Computed values

isolated Mo adatom on O-covered W(110) (0.5 ML O in threefold hollows, 2×1 structure) / rev-vdW-DF2 (remark: the same calculation in r2SCAN+rVV10 missed its lab check on barriers; the adatom is metastable, as it's lower once it enters or rearranges the surface; it may sink or react before it hops) / lowest-barrier direction's hop activation energy: 1.049 eV / hopping diffusion barrier E_hop along the next-easiest direction after the easiest: 1.578 eV
single W adatom on 3% biaxially tensile-strained Ru(0001) / r2SCAN+rVV10 (remark: not checked against measurements) / lowest-barrier direction's hop activation energy: 0.600 eV